Formula & Symmetry & System & Functional & Remark & Result & expt. \\
\hline
VFe2Pt2 & C2/m & - & SevenNet-l3i5 (machine-learned potential) & doubtful: it relaxed to a cell whose proportions differ from the given one's by over 8% & lowest Γ-point phonon frequency excluding acoustic modes (imaginary reported as negative) 116.9 cm-1 & - \\
ScOsGe & P-62m & As_{Ge} center (next to 6 Os and 3 Sc), site fraction 1/9 & MS-PBEl & - & density of states within about 0.4 eV of the Fermi energy 0.335 states/eV per atom & - \\
Au8Cu4Bi & C2/m & Cd_{Au} center (14-fold site), site fraction 1/16 & r2SCAN & - & unit-cell edge length a 10.57 Å; lattice constant b 9.131 Å; c 5.224 Å; average bond length at the dopant site (14 nearest neighbors) 3.015 Å; relative variation of the volume per atom 0.608 % & - \\
Zr3Co2PtAl3(10-10) & P-62m & 18.0 Å thick & rVV10 & doubtful: it includes the strain energy of another functional's geometry & γ_surf 2.28 J/m^2 & - \\
Tl2ZrBr6 & R-3 & 2D slab, 3-layer & HSE06 & - & ionization energy 7.34 eV & - \\
ScZr4In & Cmmm & - & r²SCAN+SOC & doubtful: it includes the strain energy of another functional's geometry & formation energy from the elements -0.20 eV/atom & - \\
Gd3GaO & Pm-3m & - & HSE06 & - & computed Eg 0.00 eV & - \\
Ti4AgIn3 & I4/mmm & V_{In}^× center (next to 4 In and 8 Ti), calculated in a cell of 32 atoms & GAM & - & density of states within about 0.4 eV of the Fermi energy 1.199 states/eV per atom & - \\
FeNi5 & Amm2 & V_{Fe}^× center, calculated in a cell of 36 atoms & PBEsol & - & average displacement of first-nearest-neighbor atoms away from the defect site -0.034 Å; max. displacement of host atoms 0.106 Å & - \\
Ga7NiSb8 & Fmm2 & close pair & r2SCAN & - & computed HOMO-LUMO gap 0.000 eV & - \\
CaCoSi(100) & P4/nmm & 5.8 Å thick & HSE06 & - & computed Eg 0.00 eV & - \\
ZrSiO4 & I41/amd & Na substituting for Si, 1 in 6 & r2SCAN & - & average bond length at the dopant site (4 nearest neighbors) 2.190 Å; relative variation of the volume per atom 3.534 % & - \\
Hf5TiN6 & R32 & Pb substituting for Hf (site 1 of 2), 1 in 20 & PBEsol & - & density of states within about 0.4 eV of the Fermi energy 0.283 states/eV per atom & - \\
LiCuIn2S4 & I-4 & neutral In-on-Cu antisite, 40-atom cell, from the pure elements & SevenNet-0+D3(BJ) (machine-learned potential) & - & energy of formation 0.39 eV & - \\
Ti2Pd9Al & P4/mmm & Sn_{Al} center, site fraction 1/4 & r2SCAN & - & unit-cell edge length a 3.897 Å; c 11.69 Å; average bond length at the dopant site (12 nearest neighbors) 2.806 Å; relative variation of the volume per atom 0.856 % & - \\
BaAg3Sn & I4mm & Zn_{Ag} center (5-fold site), site fraction 1/15 & PET-OMat-S (machine-learned potential) & - & energy of substitution -0.13 eV & - \\
Sn3Ge4Si5 & P1 & - & optB86b-vdW & - & density of states within about 0.4 eV of the Fermi energy 0.108 states/eV per atom & - \\
KICl2 (potassium iododichloride) & P6_3/mmc & (11-20) facet, 5.0 Å thick & r2SCAN & - & average nearest-neighbour interatomic distance 2.692 Å; separation of the film's two opposite outermost atomic planes 2.879 Å; minimum interatomic distance 2.570 Å & - \\
Au4Al3(110) & I4/mmm & 9.8 Å thick & SCAN+rVV10 & doubtful: it includes the strain energy of another functional's geometry & γ_surf 0.99 J/m^2 & - \\
Ag2GeSSe2(010) & Cmc2_1 & 3.6 Å thick & HSE06 & - & average nearest-neighbour interatomic distance 2.314 Å; separation of the film's two opposite outermost atomic planes 2.248 Å; minimum interatomic distance 2.131 Å & - \\
BaPd2InGe & P4/nmm & (100) surface, 6.7 Å film & r2SCAN & - & average nearest-neighbour interatomic distance 2.724 Å; separation of the film's two opposite outermost atomic planes 4.688 Å; minimum interatomic distance 2.446 Å & - \\
Co2WSi3 & P-4m2 & neutral Co vacancy, 24-atom cell, from the pure elements & MACE-MPA-0 (machine-learned potential) & - & energy of formation 2.26 eV & - \\
open-framework elemental silicon (Si24) & - & - & PET-OMat-S (machine-learned potential) & - & VRH shear modulus G 45.24 GPa; isotropic Young's modulus in the Voigt–Reuss–Hill (VRH) scheme 113.0 GPa; Poisson's ratio νH in the Hill approximation 0.248; empirically estimated Vickers hardness 6.832 GPa; polycrystalline longitudinal elastic wave velocity vl 7.989 km/s; isotropic aggregate VS 4.622 km/s & Si (Fd-3m): shear modulus 68.1 GPa (treated as isotropic solid), longitudinal speed of sound 9.05 km/s, transverse speed of sound 5.34 km/s; Si (cubic, Fd-3m): Knoop hardness 1150 kgf/mm² (298 K); Si (diamond, Fd-3m): Poisson's ratio 0.27 (single crystal, 300 K); Si (phase not stated): Young's modulus 164 GPa (polycrystal, indentation modulus, as-grown fluidized-bed granules, nanoindentation) \\
PdCu4Ni2 & P-1 & - & r2SCAN & - & cell volume per atom 11.7 Å^3/atom & - \\
BeHgS2 & I-42d & Zn_{Be} center, site fraction 1/8 & HSE06 & - & computed largest eigenvalue gap in the neighborhood of the Fermi level 2.405 eV; computed HOMO-LUMO gap 2.405 eV & - \\
K4AuCl3 & Pm-3m & Te_{Cl} center, site fraction 1/12 & optB86b-vdW & - & net spin magnetization integrated over the cell 0.999 Bohr magnetons; largest local spin magnetic moment μ_spin 0.399 Bohr magnetons & - \\
InGaSSe & R3m & In_{Se}^× center (next to 3 In), 32-atom cell, μi = μi(pure element) & GAM & doubtful: it includes the strain energy of another functional's geometry & energy of formation 2.50 eV & - \\
WP2 (tungsten diphosphide) & C2/m & P_{i}^× center, calculated in a cell of 36 atoms & HISS & - & density of states within about 0.4 eV of the Fermi energy 0.205 states/eV per atom & - \\
Rb2LiCrBr6(10-10) & P-3m1 & 12.6 Å thick & HSE06 & - & largest local spin magnetic moment μ_spin 3.029 Bohr magnetons & - \\
eulytine (bismuth orthosilicate) & - & Mg_{Si} center, site fraction 1/6 & MACE-MPA-0 (machine-learned potential) & - & energy of substitution 5.16 eV & - \\
Ca4MgIn3 & R-3m & Sn substituting for In (14-fold site), 1 in 12 & HSE06 & - & density of states within about 0.4 eV of the Fermi energy 0.366 states/eV per atom & - \\
La3Pd(110) & Cmcm & 11.0 Å thick & HSE12 & doubtful: it includes the strain energy of another functional's geometry & γ_surf 0.87 J/m^2 & - \\